Relaxed structures from a DFT study of interstitial H near the interface of amorphous Al2O3 on amorphous SiO2

They can include metastable forms and reference structures, such as a clean host or a free molecule. Learned potentials proposed many of the starting structures, and made any amorphous part.

A periodic cell (Al52HO148Si35, charge +1), relaxed in r2SCAN:
236
Lattice="11 0 0 0 11 0 0 0 24.3453" pbc="T T T"
Al 2.377 8.419 0.034
Al 5.36 1.013 0.124
Al 2.478 2.89 0.129
O 2.876 6.333 0.208
Si 7.115 7.405 0.265
O 1.015 1.951 0.389
O 4.178 8.719 0.369
O 4.048 2.137 0.509
Si 8.901 5.158 0.469
Al 6.001 4.796 0.594
O 2.356 10.311 0.599
Al 0.842 0.216 0.77
Al 10.501 2.814 0.893
O 9.448 1.528 1.245
O 7.651 4.351 1.195
O 6.053 6.531 1.193
Al 9.852 7.756 1.221
O 8.091 8.306 1.253
Al 3.817 10.044 1.59
O 5.151 0.191 1.734
O 9.541 6.047 1.718
O 1.838 7.999 1.677
O 2.603 3.669 1.77
Al 2.365 6.328 1.931
O 5.418 4.075 2.074
Al 4.146 2.928 2.176
O 10.887 3.561 2.457
O 0.609 10.863 2.531
Al 8.492 1.274 2.619
O 10.514 8.508 2.609
Al 7.431 9.078 2.831
O 7.509 10.823 2.833
Al 5.413 6.761 2.92
Al 1.26 9.186 2.868
Al 7.104 4.1 3.026
O 1.187 5.556 2.998
O 5.837 8.43 3.004
O 7.059 2.262 3.132
Al 10.286 5.15 3.084
Al 1.506 3.698 3.193
O 3.663 6.451 3.185
O 3.058 9.861 3.165
Al 5.906 0.848 3.271
O 4.36 1.955 3.631
O 8.718 4.398 3.76
Al 0.274 0.852 3.94
O 6.295 5.566 3.939
O 9.582 1.403 4.032
O 1.533 2.049 4.025
O 8.412 8.336 4.089
Al 10.216 7.956 4.318
O 2.776 4.059 4.409
O 10.214 6.219 4.507
O 0.991 8.524 4.501
O 5.523 10.765 4.648
Al 3.839 10.256 4.678
Al 2.974 5.751 4.753
Al 3.114 2.334 4.998
Al 9.339 2.39 5.485
Al 9.123 5.107 5.458
O 0.226 10.86 5.459
O 2.981 0.519 5.594
O 10.633 3.588 5.602
O 3.535 8.776 5.622
Al 7.763 8.131 5.73
O 4.334 5.683 5.833
Al 6.153 5.87 5.757
O 7.925 6.34 5.97
Al 1.859 8.323 5.974
O 1.919 6.57 6.147
O 7.95 9.936 6.115
O 8.25 3.613 6.154
O 6.03 7.671 6.15
O 9.932 8.397 6.176
Al 6.478 10.948 6.174
Al 9.668 10.388 6.427
O 6.507 1.602 6.451
Al 1.582 0.151 6.575
O 3.407 2.976 6.7
O 9.49 1.179 6.752
Al 4.683 8.48 6.909
O 6.016 4.544 7.078
Al 6.966 3.061 7.166
O 9.971 5.531 7.165
O 5.569 9.949 7.237
Al 10.766 3.961 7.305
Al 4.253 4.537 7.27
O 1.681 9.525 7.356
Al 10.077 7.245 7.524
O 1.211 1.436 7.707
O 1.402 4.258 7.772
Al 1.839 5.951 7.88
H 8.783 5.204 8.244
O 10.055 10.364 8.198
Al 2.416 2.818 8.275
O 3.525 5.885 8.348
Al 10.485 1.201 8.351
O 9.955 2.945 8.534
O 0.58 7.123 8.462
O 8.806 7.896 8.613
O 3.98 8.742 8.553
O 7.09 2.908 8.965
O 4.102 3.601 8.977
Al 2.426 9.418 9.024
Al 5.687 9.612 8.982
O 8.289 5.174 9.1
Al 8.851 9.602 9.243
O 7.306 10.415 9.233
Al 7.656 6.812 9.439
O 5.051 0.176 9.635
O 6.233 7.91 9.603
Al 8.75 3.362 9.818
Al 5.668 3.629 9.794
O 1.817 2.743 9.966
O 2.467 10.9 9.96
O 10.904 0.906 10.188
Al 3.651 5.363 10.161
O 1.706 5.504 10.171
Al 6.67 0.79 10.314
Al 0.698 6.958 10.275
O 5.569 5.292 10.354
O 1.888 8.295 10.364
O 8.424 1.478 10.582
Al 1.614 1.243 10.863
O 9.308 9.937 10.872
O 10.042 3.989 10.977
Si 9.63 0.468 11.146
O 5.846 2.443 11.109
O 3.986 6.902 11.137
O 10.271 7.261 11.145
Al 4.08 10.886 11.075
O 7.731 6.735 11.179
Al 5.828 7.009 11.242
Al 1.362 3.974 11.269
O 3.276 4.183 11.648
Si 2.951 8.05 11.653
O 5.96 10.992 11.819
O 7.774 3.862 11.925
O 3.76 9.376 11.859
O 3.132 1.03 12.041
Si 9.025 7.078 12.146
O 0.921 2.306 12.274
Si 9.324 4.274 12.419
Si 6.489 3.045 12.513
O 0.893 4.991 12.638
O 9.96 0.717 12.694
O 1.995 7.43 12.781
O 6.011 7.839 12.782
O 9.243 5.742 13.032
O 5.418 4.05 13.197
Si 3.775 4.107 13.214
O 8.597 8.245 13.156
Si 6.198 0.312 13.396
O 6.932 1.787 13.427
Si 10.734 1.98 13.374
O 9.749 3.235 13.548
Si 1.668 6.024 13.581
Si 3.326 1.168 13.677
Si 7.097 8.47 13.792
O 3.275 2.756 13.971
O 3.127 5.373 13.994
O 6.984 10.092 14.05
O 4.751 0.534 14.074
O 2.231 0.289 14.452
O 0.715 6.436 14.79
O 0.109 1.605 14.879
O 7.017 7.796 15.252
Si 1.137 0.603 15.613
O 0.417 10.284 16.147
Si 0.003 6.527 16.223
O 9.823 5.433 16.436
O 10.344 7.99 16.452
O 1.854 1.346 16.822
Si 6.877 7.873 16.857
O 1.163 6.289 17.306
O 5.415 7.314 17.261
Si 10.73 9.332 17.263
O 7.116 9.443 17.314
O 7.824 6.748 17.53
O 8.156 1.223 17.589
O 1.72 3.75 17.706
Si 8.854 5.53 17.746
O 8.188 4.037 17.948
O 3.203 8.321 17.937
O 9.489 10.049 17.981
Si 7.993 10.624 18.063
Si 1.881 2.223 18.159
Si 1.885 5.246 18.284
O 3.444 5.691 18.293
Si 4.232 7.121 18.311
O 0.702 8.96 18.484
Si 8.01 2.545 18.588
O 3.311 1.999 18.885
O 9.763 6.06 18.986
Si 2.204 8.982 19.015
O 0.757 1.691 19.227
O 6.525 2.299 19.23
O 2.626 10.499 19.269
O 7.331 10.794 19.549
O 1.136 5.246 19.73
O 9.06 2.449 19.847
Si 3.344 0.766 19.94
O 4.734 7.276 19.864
Si 6.35 0.957 20.145
O 4.854 0.381 20.221
Si 10.683 5.742 20.281
O 2.338 8.097 20.365
Si 0.807 1.369 20.836
O 9.754 4.704 21.09
Si 3.671 7.513 21.072
O 2.396 1.195 21.214
Si 9.596 3.135 21.23
O 10.981 0.082 21.342
O 10.982 6.857 21.375
O 0.083 2.591 21.599
O 6.632 1.352 21.66
O 3.38 6.188 21.935
O 4.283 8.63 22.07
O 9.871 8.959 22.176
O 8.577 2.85 22.45
Si 10.989 7.862 22.619
Si 10.083 10.498 22.578
O 8.666 0.242 22.76
Si 7.713 1.536 22.825
O 1.491 8.373 22.929
O 2.479 4.063 23.253
Si 3.428 5.353 23.312
Si 5.052 9.15 23.355
O 5.139 10.721 23.377
O 6.457 8.351 23.523
O 4.956 4.89 23.616
O 8 6.216 23.92
O 10.785 10.476 24.022
O 10.488 7.303 24.06
O 6.875 1.772 24.189
O 10.007 4.179 24.271

A periodic cell (Al52HO148Si35, charge +1), relaxed in r2SCAN:
236
Lattice="11 0 0 0 11 0 0 0 24.3453" pbc="T T T"
Al 2.391 8.396 0.025
Al 5.368 0.993 0.12
Al 2.514 2.897 0.122
O 2.883 6.334 0.183
Si 7.134 7.407 0.243
O 4.195 8.697 0.347
O 1.058 1.948 0.371
Si 8.916 5.148 0.424
O 4.089 2.152 0.504
Al 6.018 4.806 0.584
O 2.377 10.288 0.585
Al 0.873 0.208 0.746
Al 10.533 2.804 0.853
O 9.471 1.523 1.193
O 7.67 4.341 1.161
O 6.079 6.536 1.181
Al 9.861 7.751 1.214
O 8.101 8.301 1.243
Al 3.833 10.014 1.584
O 5.15 0.178 1.728
O 9.553 6.033 1.671
O 1.862 7.985 1.678
O 2.648 3.7 1.751
Al 2.392 6.308 1.914
O 5.45 4.106 2.084
Al 4.183 2.946 2.17
O 10.923 3.538 2.421
O 0.625 10.854 2.502
Al 8.52 1.257 2.57
O 10.518 8.515 2.593
Al 7.429 9.08 2.824
O 7.512 10.823 2.784
Al 5.448 6.762 2.911
Al 1.263 9.179 2.855
Al 7.145 4.098 3.006
Al 10.325 5.139 3.014
O 1.208 5.535 2.964
O 5.825 8.445 2.982
O 7.098 2.261 3.104
Al 5.937 0.852 3.242
Al 1.539 3.681 3.175
O 3.699 6.431 3.165
O 3.075 9.857 3.162
O 4.42 1.979 3.623
O 8.766 4.366 3.736
Al 0.323 0.864 3.912
O 1.643 2.003 3.915
O 6.376 5.604 3.946
O 9.606 1.35 3.982
O 8.4 8.365 4.094
Al 10.208 7.971 4.312
O 2.794 4.057 4.411
O 10.19 6.24 4.375
O 0.982 8.535 4.497
Al 3.028 5.747 4.74
Al 3.883 10.267 4.656
O 5.565 10.815 4.661
Al 3.159 2.337 4.98
Al 9.405 2.335 5.441
Al 9.142 5.167 5.386
O 0.273 10.867 5.442
O 3.034 0.528 5.585
O 10.857 3.278 5.554
O 3.562 8.79 5.607
O 4.395 5.71 5.815
Al 6.211 5.934 5.765
Al 7.866 8.201 5.791
Al 1.877 8.307 5.945
O 8.005 6.381 6.046
O 8.399 3.628 6.137
O 1.961 6.559 6.083
O 7.972 10.011 6.118
Al 6.513 0.03 6.195
O 6.099 7.72 6.192
O 9.86 8.343 6.186
Al 9.715 10.354 6.412
Al 1.637 0.125 6.546
O 6.567 1.674 6.564
O 9.509 1.147 6.735
O 3.479 2.992 6.701
O 10.261 5.47 6.815
Al 4.721 8.534 6.892
O 6.08 4.607 7.068
Al 7.082 3.17 7.165
Al 10.824 3.878 7.181
O 5.579 10.023 7.241
Al 4.303 4.572 7.262
O 1.689 9.493 7.333
Al 9.806 6.979 7.587
O 1.307 1.387 7.715
O 1.426 4.201 7.776
Al 1.754 5.919 7.774
O 10.131 10.39 8.189
Al 10.578 1.167 8.276
Al 2.477 2.812 8.256
O 3.459 5.888 8.308
O 10.048 2.89 8.509
O 0.442 6.995 8.457
O 8.653 8.157 8.464
O 3.988 8.783 8.528
O 8.661 5.76 8.805
O 7.239 3.164 8.988
O 4.192 3.656 9
Al 2.408 9.386 9.002
Al 5.651 9.69 8.984
Al 8.836 9.744 9.178
O 7.27 10.528 9.274
Al 7.639 7.079 9.41
H 9.119 5.391 9.585
O 4.997 0.198 9.716
O 6.171 8.033 9.681
Al 8.839 3.014 9.779
Al 5.751 3.692 9.854
O 1.908 2.716 9.961
O 2.424 10.842 9.989
Al 3.662 5.38 10.108
O 10.886 0.93 10.182
O 1.732 5.463 10.211
Al 0.682 6.902 10.231
O 1.882 8.237 10.314
O 5.592 5.349 10.368
Al 6.598 0.75 10.46
O 8.411 1.45 10.657
Al 1.605 1.228 10.839
O 9.3 9.931 10.84
O 9.599 4.13 10.89
O 7.741 6.788 11.134
O 3.97 6.888 11.138
O 10.271 7.29 11.111
Al 3.999 10.829 11.12
Si 9.66 0.432 11.17
O 5.925 2.463 11.151
Al 1.531 3.953 11.292
Al 5.815 7.018 11.258
Si 2.9 8.003 11.642
O 3.316 4.153 11.709
O 3.684 9.332 11.916
O 5.869 10.949 11.911
O 3.074 0.997 12.073
Si 9.029 7.138 12.119
O 0.884 2.341 12.195
O 7.536 4.046 12.355
Si 9.124 4.345 12.447
O 0.855 4.935 12.601
O 10.01 0.697 12.706
Si 6.39 3.004 12.682
O 1.931 7.377 12.752
O 6 7.777 12.829
O 9.267 5.824 13.025
O 8.571 8.308 13.123
Si 10.732 2.028 13.335
Si 3.647 4.042 13.32
O 9.719 3.253 13.442
O 5.251 3.866 13.417
Si 6.101 0.26 13.492
O 6.883 1.701 13.504
Si 1.572 5.99 13.567
Si 3.213 1.119 13.716
Si 7.085 8.43 13.823
O 3.041 2.699 14.019
O 4.653 0.542 14.148
O 3.006 5.331 14.057
O 6.875 10.033 14.137
O 2.115 0.203 14.447
O 0.601 6.428 14.75
O 0.111 1.7 14.85
O 7.089 7.734 15.273
Si 1.044 0.615 15.605
O 0.236 10.354 16.145
Si 10.941 6.526 16.209
O 9.761 5.436 16.438
O 10.302 7.995 16.452
O 1.82 1.316 16.804
Si 6.867 7.846 16.87
O 5.385 7.296 17.209
O 1.127 6.274 17.262
Si 10.669 9.336 17.274
O 7.082 9.422 17.32
O 8.139 1.19 17.612
O 7.78 6.729 17.599
O 1.704 3.74 17.658
Si 8.824 5.516 17.772
O 3.19 8.319 17.904
O 8.177 4.014 17.967
Si 1.862 2.217 18.128
O 9.438 9.991 18.063
Si 7.953 10.595 18.095
Si 1.859 5.236 18.241
O 3.416 5.686 18.246
Si 4.211 7.11 18.272
O 0.705 8.975 18.442
Si 7.996 2.52 18.605
O 3.294 1.994 18.852
O 9.758 6.052 18.989
Si 2.201 8.985 18.987
O 0.737 1.707 19.203
O 6.509 2.288 19.242
O 2.625 10.501 19.241
O 7.282 10.772 19.571
O 1.126 5.227 19.695
O 4.722 7.26 19.822
Si 3.325 0.772 19.92
O 9.045 2.423 19.863
O 4.827 0.396 20.241
Si 6.326 0.954 20.168
Si 10.685 5.724 20.278
O 2.34 8.101 20.339
Si 0.79 1.371 20.809
Si 3.675 7.51 21.044
O 9.746 4.69 21.082
O 2.376 1.201 21.188
Si 9.585 3.122 21.237
O 10.962 0.076 21.282
O 0.004 6.829 21.376
O 0.074 2.581 21.598
O 6.623 1.352 21.677
O 3.391 6.184 21.909
O 4.309 8.62 22.036
O 9.899 8.948 22.146
O 8.573 2.837 22.462
Si 10.097 10.492 22.54
Si 0.013 7.856 22.605
O 8.671 0.218 22.73
Si 7.721 1.512 22.833
O 1.517 8.361 22.91
O 2.504 4.057 23.233
Si 3.443 5.354 23.29
Si 5.06 9.14 23.333
O 5.132 10.712 23.363
O 6.473 8.354 23.502
O 4.971 4.9 23.608
O 8.012 6.215 23.888
O 10.824 10.498 23.968
O 10.507 7.319 24.05
O 6.898 1.727 24.206
O 10.031 4.174 24.236

A periodic cell (Al52HO148Si35, charge +1), relaxed in r2SCAN:
236
Lattice="11 0 0 0 11 0 0 0 24.3453" pbc="T T T"
Al 2.392 8.417 0.026
Al 5.367 1.011 0.125
Al 2.513 2.916 0.129
O 2.891 6.353 0.189
Si 7.13 7.419 0.227
O 1.057 1.965 0.365
Si 8.912 5.165 0.402
O 4.194 8.72 0.355
O 4.087 2.169 0.505
Al 6.017 4.815 0.578
O 2.369 10.304 0.588
Al 0.865 0.229 0.742
Al 10.531 2.823 0.839
O 7.67 4.353 1.141
O 9.466 1.545 1.181
O 6.085 6.544 1.176
Al 9.854 7.775 1.193
O 8.095 8.322 1.22
O 9.544 6.056 1.644
Al 3.829 10.035 1.589
O 5.141 0.206 1.738
O 1.875 8.006 1.685
O 2.659 3.721 1.759
Al 2.401 6.329 1.915
O 5.455 4.118 2.083
Al 4.188 2.954 2.172
O 10.93 3.559 2.404
O 0.61 10.885 2.497
Al 8.517 1.271 2.557
O 10.512 8.545 2.567
Al 7.42 9.102 2.8
Al 1.252 9.215 2.835
O 7.503 10.844 2.774
Al 5.464 6.784 2.904
Al 7.146 4.109 2.989
Al 10.336 5.169 2.974
O 1.213 5.553 2.952
O 5.815 8.472 2.952
O 7.099 2.277 3.104
Al 1.539 3.699 3.174
O 3.717 6.442 3.166
O 3.06 9.905 3.163
Al 5.939 0.87 3.251
O 4.423 2.006 3.64
O 8.773 4.393 3.692
Al 0.326 0.896 3.913
O 1.673 2.009 3.875
O 9.599 1.357 3.969
O 6.373 5.616 3.955
O 8.385 8.384 4.067
O 10.171 6.282 4.319
Al 10.193 8.014 4.293
O 2.779 4.08 4.439
O 0.959 8.592 4.479
Al 3.071 5.765 4.733
Al 3.861 10.325 4.657
O 5.55 10.846 4.676
Al 3.147 2.35 4.984
Al 9.123 5.204 5.321
Al 9.416 2.347 5.42
O 10.923 3.22 5.468
O 0.245 10.921 5.46
O 2.996 0.558 5.614
O 3.562 8.827 5.574
Al 6.22 5.945 5.773
Al 7.884 8.233 5.773
O 4.385 5.737 5.879
Al 1.876 8.375 5.907
O 1.99 6.62 6.024
O 8.407 3.652 6.072
O 8.028 6.403 6.063
O 6.109 7.738 6.121
O 7.966 10.046 6.1
Al 6.498 0.043 6.219
O 9.834 8.356 6.163
Al 9.692 10.415 6.433
Al 1.589 0.164 6.589
O 6.531 1.686 6.602
O 3.451 3 6.726
O 10.324 5.46 6.695
O 9.461 1.218 6.766
Al 4.733 8.54 6.838
Al 10.927 3.886 7.048
O 6.095 4.591 7.034
Al 7.128 3.168 7.15
Al 4.329 4.537 7.291
O 1.689 9.508 7.324
O 5.592 10.001 7.254
Al 9.757 6.892 7.547
O 1.252 1.443 7.738
Al 1.796 5.993 7.66
O 1.454 4.261 7.821
O 10.117 10.446 8.182
Al 2.469 2.778 8.279
Al 10.478 1.274 8.354
O 10.122 3.077 8.416
O 3.402 5.802 8.412
O 0.444 6.952 8.406
O 8.743 8.088 8.507
O 3.991 8.688 8.475
O 8.739 5.664 8.772
O 7.387 3.261 8.953
O 4.289 3.614 9.016
Al 2.432 9.337 8.98
Al 5.694 9.564 8.987
Al 8.912 9.684 9.212
O 7.298 10.355 9.318
Al 8.985 4.017 9.384
H 1.144 4.782 9.405
Al 7.748 6.965 9.426
O 6.209 7.877 9.628
O 5.022 0.051 9.729
Al 5.893 3.591 9.846
O 1.915 2.69 9.992
O 2.395 10.788 9.967
Al 3.859 5.222 10.132
O 10.804 0.99 10.197
O 1.332 5.274 10.241
Al 0.552 6.931 10.189
O 1.893 8.11 10.244
O 5.683 5.243 10.403
Al 6.636 0.585 10.53
Al 1.552 1.159 10.824
O 9.492 9.825 10.825
O 8.258 1.182 10.927
O 9.774 4.098 10.934
O 5.901 2.358 11.113
O 3.99 6.779 11.088
Al 4.003 10.759 11.13
Si 9.612 0.366 11.219
O 7.761 6.712 11.161
Al 5.865 6.95 11.24
O 10.264 7.269 11.205
Al 1.451 3.821 11.436
Si 2.908 7.89 11.581
O 3.271 4.187 11.665
O 3.658 9.231 11.85
O 5.77 10.874 11.963
O 3.051 0.921 12.064
O 0.892 2.253 12.241
O 7.57 3.952 12.23
Si 9.018 7.052 12.186
Si 9.151 4.248 12.423
Si 6.421 2.925 12.607
O 10.112 0.551 12.744
O 1.93 7.263 12.677
O 0.898 4.819 12.763
O 5.985 7.741 12.802
O 9.252 5.718 13.066
O 8.547 8.231 13.17
O 5.292 3.856 13.299
Si 3.695 4.042 13.277
Si 10.713 1.926 13.367
O 9.678 3.134 13.433
Si 6.056 0.22 13.525
O 6.833 1.66 13.522
Si 1.628 5.945 13.618
Si 3.199 1.097 13.701
Si 7.049 8.389 13.828
O 3.075 2.695 13.951
O 3.102 5.332 14.054
O 6.85 9.991 14.149
O 4.614 0.504 14.194
O 2.086 0.214 14.445
O 0.696 6.459 14.801
O 0.088 1.689 14.903
O 7.024 7.693 15.277
Si 1.045 0.612 15.63
Si 10.979 6.526 16.237
O 0.254 10.345 16.184
O 9.803 5.425 16.439
O 10.317 7.985 16.471
O 1.849 1.314 16.812
Si 6.863 7.821 16.878
O 1.14 6.279 17.317
O 5.393 7.267 17.251
Si 10.673 9.326 17.298
O 7.088 9.399 17.322
O 8.147 1.171 17.616
O 7.8 6.708 17.581
O 1.715 3.738 17.67
Si 8.845 5.498 17.759
O 8.197 3.995 17.949
O 3.194 8.305 17.918
Si 1.875 2.214 18.135
O 9.436 9.972 18.083
Si 7.952 10.576 18.099
Si 1.866 5.224 18.28
O 3.423 5.674 18.303
Si 4.214 7.101 18.306
O 0.704 8.969 18.47
Si 8.006 2.508 18.598
O 3.301 1.997 18.871
O 9.764 6.031 18.99
Si 2.204 8.981 18.995
O 0.744 1.698 19.202
O 6.517 2.281 19.235
O 2.637 10.497 19.24
O 7.274 10.761 19.573
O 1.122 5.194 19.728
Si 3.328 0.768 19.93
O 9.048 2.424 19.865
O 4.729 7.278 19.85
Si 6.329 0.952 20.167
O 4.829 0.396 20.257
Si 10.68 5.714 20.287
O 2.335 8.102 20.35
Si 0.79 1.375 20.809
O 9.729 4.696 21.101
Si 3.671 7.525 21.06
O 2.371 1.188 21.196
Si 9.589 3.123 21.238
O 10.944 0.093 21.288
O 0.004 6.833 21.371
O 0.086 2.598 21.588
O 6.63 1.363 21.673
O 3.388 6.196 21.918
O 4.285 8.644 22.051
O 9.9 8.954 22.14
O 8.592 2.822 22.472
Si 10.087 10.495 22.543
Si 0.016 7.862 22.596
O 8.652 0.202 22.746
Si 7.721 1.51 22.837
O 1.517 8.371 22.911
O 2.494 4.076 23.242
Si 3.439 5.367 23.296
Si 5.054 9.159 23.338
O 5.134 10.73 23.37
O 6.461 8.361 23.489
O 4.967 4.905 23.606
O 8.004 6.229 23.867
O 10.508 7.325 24.039
O 10.819 10.504 23.97
O 6.896 1.741 24.208
O 10.033 4.193 24.222

A periodic cell (Al52HO148Si35, charge +1), relaxed in r2SCAN:
236
Lattice="11 0 0 0 11 0 0 0 24.3453" pbc="T T T"
Al 2.392 8.41 0.025
Al 5.362 1.001 0.117
Al 2.504 2.907 0.109
O 2.884 6.349 0.179
Si 7.132 7.419 0.236
O 4.196 8.713 0.349
O 1.049 1.956 0.361
Si 8.911 5.161 0.409
O 4.079 2.16 0.486
Al 6.017 4.818 0.571
O 2.373 10.3 0.585
Al 0.867 0.216 0.745
Al 10.522 2.812 0.836
O 7.667 4.348 1.143
O 9.461 1.531 1.183
O 6.079 6.545 1.176
Al 9.855 7.765 1.215
O 8.096 8.314 1.238
Al 3.827 10.023 1.589
O 5.14 0.19 1.726
O 2.649 3.717 1.735
O 9.537 6.046 1.659
O 1.869 7.999 1.681
Al 2.391 6.319 1.908
Al 4.182 2.954 2.143
O 5.45 4.115 2.07
O 10.915 3.544 2.403
O 0.612 10.86 2.5
Al 8.51 1.258 2.558
O 10.519 8.522 2.595
Al 7.42 9.086 2.821
O 7.497 10.829 2.779
O 1.195 5.544 2.937
Al 5.448 6.771 2.906
Al 1.258 9.19 2.857
Al 7.141 4.102 2.988
Al 10.325 5.151 2.987
O 5.814 8.456 2.974
O 7.093 2.267 3.1
Al 5.933 0.857 3.241
Al 1.53 3.69 3.152
O 3.699 6.435 3.164
O 3.068 9.871 3.165
O 4.423 1.993 3.599
O 8.764 4.37 3.715
Al 0.318 0.882 3.906
O 1.665 1.995 3.851
O 6.375 5.607 3.941
O 9.588 1.338 3.975
O 8.392 8.374 4.087
O 10.176 6.257 4.341
Al 10.201 7.989 4.317
O 2.766 4.071 4.407
O 0.976 8.559 4.507
Al 3.04 5.755 4.739
Al 3.87 10.279 4.662
O 5.55 10.84 4.676
Al 3.161 2.332 4.924
Al 9.128 5.184 5.347
Al 9.404 2.34 5.42
O 10.904 3.219 5.448
O 0.244 10.905 5.456
O 2.998 0.535 5.579
O 3.56 8.801 5.607
O 4.398 5.719 5.826
Al 6.222 5.94 5.76
Al 7.886 8.213 5.792
O 8.018 6.384 6.048
Al 1.874 8.329 5.954
O 8.415 3.638 6.114
O 1.991 6.582 6.091
O 7.972 10.031 6.112
Al 6.5 0.028 6.218
O 6.108 7.725 6.157
O 9.844 8.341 6.184
Al 9.7 10.388 6.432
Al 1.606 0.143 6.563
O 6.564 1.666 6.616
O 3.55 2.967 6.615
O 10.32 5.443 6.729
O 9.486 1.209 6.77
Al 4.728 8.524 6.879
Al 10.974 3.88 7.028
O 6.093 4.593 7.045
Al 7.114 3.165 7.167
Al 4.329 4.552 7.24
O 1.688 9.513 7.343
O 5.596 9.993 7.261
Al 9.8 6.885 7.593
O 1.302 1.43 7.725
O 1.546 4.194 7.694
Al 1.808 5.928 7.768
Al 2.59 2.774 8.14
O 10.123 10.43 8.189
Al 10.493 1.235 8.32
O 3.484 5.807 8.362
O 0.461 6.944 8.441
O 10.208 3.067 8.464
O 8.748 8.081 8.517
O 3.981 8.731 8.517
O 8.727 5.652 8.77
O 7.356 3.279 8.976
O 4.18 3.488 8.957
Al 2.421 9.393 9.011
Al 5.694 9.581 8.999
Al 8.92 9.672 9.228
O 7.31 10.358 9.335
Al 8.984 4.014 9.386
Al 7.731 6.958 9.406
H 0.795 2.907 9.536
O 6.201 7.878 9.613
O 5.035 0.093 9.712
Al 5.78 3.608 9.809
O 1.704 2.775 9.902
O 2.409 10.884 9.973
O 10.828 1.004 10.191
Al 3.633 5.336 10.169
Al 0.644 6.898 10.222
O 1.679 5.447 10.28
O 1.866 8.223 10.305
O 5.521 5.239 10.381
Al 6.651 0.622 10.509
O 9.515 9.842 10.836
Al 1.537 1.178 10.905
O 8.28 1.204 10.93
O 9.849 4.125 10.924
O 5.878 2.373 11.085
O 7.737 6.683 11.138
O 3.962 6.865 11.132
Al 4.023 10.832 11.125
Si 9.63 0.383 11.218
Al 5.825 6.942 11.219
O 10.271 7.22 11.166
Al 1.41 4.046 11.449
Si 2.895 7.99 11.631
O 3.235 4.103 11.695
O 3.65 9.334 11.882
O 5.782 10.913 11.942
O 3.049 0.999 12.068
O 7.585 3.947 12.139
Si 9.013 7.046 12.145
O 0.899 2.382 12.216
Si 9.153 4.266 12.398
Si 6.418 2.951 12.564
O 10.197 0.593 12.718
O 0.85 4.964 12.798
O 1.963 7.387 12.78
O 5.988 7.757 12.777
O 9.216 5.727 13.055
O 8.55 8.236 13.122
O 5.302 3.884 13.274
Si 3.696 4.037 13.29
Si 10.742 1.991 13.353
O 9.66 3.154 13.42
Si 6.076 0.243 13.504
O 6.835 1.694 13.494
Si 3.216 1.119 13.723
Si 1.654 6.037 13.661
Si 7.059 8.401 13.796
O 3.107 2.705 14.022
O 3.111 5.35 14.038
O 6.88 10.012 14.109
O 4.63 0.501 14.178
O 2.091 0.228 14.439
O 0.127 1.75 14.884
O 0.749 6.513 14.876
O 7.03 7.723 15.258
Si 1.048 0.644 15.621
O 0.222 10.398 16.17
Si 10.986 6.565 16.284
O 9.815 5.456 16.454
O 10.314 8.023 16.493
O 1.86 1.332 16.806
Si 6.862 7.839 16.861
O 5.393 7.274 17.237
O 7.086 9.417 17.312
Si 10.668 9.375 17.3
O 1.121 6.316 17.391
O 8.132 1.194 17.61
O 7.802 6.73 17.57
O 1.697 3.753 17.678
Si 8.843 5.519 17.767
O 8.193 4.015 17.947
O 3.189 8.302 17.902
Si 1.868 2.227 18.136
O 9.429 10.007 18.092
Si 7.939 10.599 18.095
Si 1.858 5.231 18.31
O 3.418 5.676 18.308
Si 4.213 7.103 18.295
O 0.714 9.031 18.461
Si 7.998 2.529 18.597
O 3.291 2.02 18.88
O 9.752 6.041 19.01
Si 2.216 8.996 18.983
O 0.736 1.685 19.188
O 6.51 2.306 19.236
O 2.679 10.503 19.221
O 7.257 10.782 19.566
O 1.111 5.178 19.756
O 4.727 7.285 19.838
Si 3.327 0.782 19.931
O 9.041 2.437 19.863
Si 6.326 0.979 20.171
O 4.827 0.433 20.278
Si 10.668 5.711 20.306
O 2.336 8.113 20.338
Si 0.776 1.374 20.8
O 9.706 4.7 21.116
Si 3.669 7.527 21.05
O 2.354 1.176 21.191
Si 9.587 3.124 21.242
O 10.912 0.108 21.287
O 0.004 6.825 21.39
O 0.095 2.616 21.567
O 6.642 1.385 21.674
O 3.384 6.197 21.906
O 4.292 8.637 22.046
O 9.902 8.949 22.14
O 8.618 2.796 22.49
Si 10.076 10.491 22.547
Si 0.015 7.862 22.609
O 8.632 0.176 22.761
Si 7.724 1.5 22.848
O 1.518 8.371 22.91
O 2.495 4.072 23.225
Si 3.437 5.366 23.285
Si 5.058 9.154 23.334
O 5.139 10.725 23.355
O 6.468 8.362 23.495
O 4.965 4.909 23.599
O 8.006 6.228 23.875
O 10.819 10.504 23.966
O 10.508 7.334 24.056
O 6.892 1.735 24.213
O 10.032 4.192 24.227
